Computed values

ordered YTe0.5S0.5 in P63/mmc, #194, (11-20) surface, 4.0 Å thick | HSE06 | D(E) averaged from about 0.2 eV below to about 0.2 eV above EF 0.635 states/eV per atom
In3CuAl3Ge2 in P-62m | PET-OMat-S (machine-learned potential) | bulk modulus B0 55 GPa
CoCuSn4 in P4/mmm, #123, (101) surface, 14.4 Å thick | r2SCAN | D(E) averaged from about 0.2 eV below to about 0.2 eV above EF 0.446 states/eV per atom
AuMgRbTe2 in Cmme, #67 | r2SCAN (remark: doubtful) | electron effective mass m* 0.36 m0
nickel(II) molybdate in Cmcm, #63, (110) surface, 9.4 Å thick | r2SCAN | ionization potential 5.28 eV
ordered Ga0.5Al1.5NP in Cm, #8, (010) surface, 5.2 Å thick | PBEsol | ionization potential 5.38 eV
FeGa3Sc3Sn2 in P-62m, #189, (10-10) surface, 6.0 Å thick | LDA | D(E) averaged from about 0.2 eV below to about 0.2 eV above EF 0.700 states/eV per atom
Pt2Sn3 in P63/mmc, #194, Rh_Sn (6-fold site), Rh doping level: 16.7% | r2SCAN+SOC | D(E) averaged from about 0.4 eV below to about 0.4 eV above EF 0.464 states/eV per atom